Calculated properties

Crystal & Symmetry & Case & Functional & Remark & Result \\
\hline
zinc blende gallium arsenide & - & gallium vacancy, lowest-energy configuration for each charge state & HSE06 & - & change in formation energy at a hydrostatic volume change of -1.5% (charge -3, Fermi level at the valence band top) -102 meV; change in formation energy at a hydrostatic volume change of +1.5% (charge -3, Fermi level at the valence band top) 83 meV; change in formation energy at -2% biaxial strain in the (001) plane in the most favourable orientation (charge -3, Fermi level at the valence band top) -428 meV; change in formation energy at +2% biaxial strain in the (001) plane in the most favourable orientation (charge -3, Fermi level at the valence band top) -318 meV; change in formation energy at -1% strain under uniaxial stress along [110] in the most favourable orientation (charge -3, Fermi level at the valence band top) -217 meV; change in formation energy at +1% strain under uniaxial stress along [110] in the most favourable orientation (charge -3, Fermi level at the valence band top) -73 meV \\
amorphous phase of In-Ga-Zn-O with 2:2:1 cation stoichiometry & - & Ga atom (bonded to 6 O; to 5 O without the defect; 3.99 Å from the defect) at interstitial H (charge -1; as H on metal; nearest metals In at 1.8 Å, Ga at 1.9 Å, Zn at 3.3 Å, In at 3.4 Å and In at 3.4 Å) & LAK on r2SCAN geometries & such values missed their lab check; a learned potential made the glass; usually not the lowest form at this charge; includes a lasting rearrangement of the glass & quadrupole coupling C_Q of ⁷¹Ga 9.9 MHz \\
electron-induced heterolytic dissociation Mo(C$_4$H$_6$)(CO) → Mo(C$_4$H$_6$)⁻ + CO⁺ in the gas phase & - & ligand: butadiene & r2SCAN-D4//ωB97X-D3(BJ) & not checked against measurements; a ground state's spin is unsure & thermochemical threshold energy at 0 K 15.47 eV \\
gaseous P(NH2)2 & - & name: diamidophosphorus & ωB97M-V without VV10//ωB97X-D3(BJ) & not checked against measurements & mean static electronic polarizability 7.26 Å³ \\
clean TiN(100) surface & - & reaction MoO2Br2 → MoO2Br2* (between the inhibitors) at a full inhibitor layer of aniline (bound by aniline → C6H6N* + ½ H2; 4.5 per nm²), A = 1.78 nm² per cell & r2SCAN+rVV10 & not checked against measurements; the top may be a constrained point on the way into the layer & transition-state energy (relative to the separated reactants) 0.41 eV \\
zinc-blende InP & F-43m & Ag on In's site, charge -2 & PBEsol & - & distance from Ag to P (the 4 nearest P) 2.45 Å; stretching force constant between Ag and P (the 4 nearest P) 3.8 eV/Å² \\
HZO & Pc & platinum substituting for hafnium, net spin moment: 0 μB for charge -2, 1 μB for charge -3, metastable defect configuration for charge -3 & HISS & one charge is never the lowest (negative U); this method missed its lab check & transition level above valence band (-2/-3) 5.54 eV; transition level below conduction band (-2/-3) 0.96 eV \\
rutile TiO$_2$ supercell (8 formula units) with 3 Sn substituting for Ti & - & disorder modeled by one quasirandom supercell at zero stress & LDA & not checked against measurements & energy relative to 0.625 rutile TiO2 + 0.375 rutile SnO2 91.6 meV per formula unit \\
polar Pca2₁ phase of Hf$_{0.5}$Zr$_{0.5}$O$_2$ with 9.38 cat.% Ti & - & zero stress, single Zr$_{15}$Hf$_{14}$Ti$_3$O$_{64}$ SQS, single domain, axis 1 ∥ long axis, axis 3 ∥ P (fluorite reference) & r2SCAN & not checked against measurements & piezoelectric constant e33 -1.95 C/m²; piezoelectric constant e31 -3.33 C/m²; piezoelectric constant e32 -2.26 C/m²; piezoelectric constant e15 -0.59 C/m²; piezoelectric constant e24 0.62 C/m² \\
the reaction (Cp)* → cyclo[CCHCHCHCH]* + H* on Mo(321) & - & - & optB88-vdW//rev-vdW-DF2 & not checked against measurements & reaction energy (each species adsorbed separately) -0.29 eV \\
gas-phase dissociative ionization e⁻ + FeCp(CO)2 → FeCp(CO)⁺ + CO + 2 e⁻ & - & - & PBE0-D3(BJ)//ωB97X-D3(BJ) & not checked against measurements; a ground state's spin is unsure & thermochemical threshold energy at 0 K 8.40 eV \\
Cl segregant at the N-terminated Cu(111)/WC-type TaN(0001) coincidence interface & - & Γ = 1/0.66 atoms/nm², 4:3 interface supercell, twisted by 30°, TaN lattice strained -0.6% and -0.6% & PBEsol & the same calculation in r2SCAN missed its lab check; an idealized interface, with no sites tried inside the TaN; the fracture surfaces are metastable & Rice-Wang change in the work of separation per solute atom (negative if embrittling) (solute on the Cu fracture surface) -3.37 eV \\
wz-GaN with a cation-site La concentration of 16.7% & - & (0001) film, -2% biaxial strain, one Ga$_{40}$La$_8$N$_{48}$ SQS & r2SCAN+rVV10 & not checked against measurements & electromechanical coupling kt² 1.0 % \\
the aqueous oxidation of the Ge-H bond of GeH(GeH3)(OH)-H (a cluster model of germanium) by peracetic acid & - & 3 further explicit waters, etchant at 1 mol/L, one-step oxidation & ωB97M-V/SMD//B3LYP-D4 & this method missed its lab check; probably too high, as this functional overestimates saddles with a long O-O bond & Gibbs energy of the transition state relative to the separated reactants (Ge-O forms, H-O forms, Ge-H breaks, O-O breaks and 2 H transfers, 25 °C) 124.2 kJ/mol \\
surface step SiHOC(CH$_3$)(CHC(CH$_3$)(O))* → SiOC(CH$_3$)(CHC(CH$_3$)(O))* + H* on the Ni/Si-terminated NiSi(111) surface & - & - & optB88-vdW//rev-vdW-DF2 & not checked against measurements; the surface itself rearranges & reaction energy (each species adsorbed separately) -0.29 eV \\
aqueous [Pt(OH)4(H2O)2] & - & octahedral, singlet & B3LYP-D4/C-PCM with no outer waters & - & O-H bond length of the most positive H 0.976 Å; zero-point energy 275.7 kJ/mol; coordination number of Pt 6 \\